At the PBEsol level, wurtzite LaN (temperature: 300) shows a lattice thermal conductivity in its best direction at 300 K by the Boltzmann equation in PBEsol of 29.61 W/(m K), a mean lattice thermal conductivity with one isotope of each element at 300 K by the Boltzmann equation in PBEsol of 24.53 W/(m K), a share of the heat-carrying phonons' scattering that is by four-phonon collisions at 300 K by the Boltzmann equation in PBEsol of 4.5 %, a free path beyond which half of the heat is carried at 300 K by the Boltzmann equation in PBEsol of 54.1 nm, a lattice thermal conductivity along a at 300 K by the Boltzmann equation in PBEsol of 21.98 W/(m K) and a lattice thermal conductivity along b at 300 K by the Boltzmann equation in PBEsol of 21.98 W/(m K).

According to PBEsol, calcite LuBO3 (R-3c) (temperature: 300) has a lattice thermal conductivity in its best direction at 300 K by the Boltzmann equation in PBEsol of 7.99 W/(m K), a mean lattice thermal conductivity with one isotope of each element at 300 K by the Boltzmann equation in PBEsol of 7.74 W/(m K), a share of the heat-carrying phonons' scattering that is by four-phonon collisions at 300 K by the Boltzmann equation in PBEsol of 5.4 %, a free path beyond which half of the heat is carried at 300 K by the Boltzmann equation in PBEsol of 44.8 nm, a lattice thermal conductivity along a at 300 K by the Boltzmann equation in PBEsol of 7.47 W/(m K) and a lattice thermal conductivity along b at 300 K by the Boltzmann equation in PBEsol of 7.47 W/(m K).